- Sr3Nb2O7 (I4/mmm): PBEsol+DMFT highest long-lived on-site d-electron moment in the paramagnetic (PM) phase 0.187 μ_B, largest equal-time local magnetic moment of any d shell 1.492 μ_B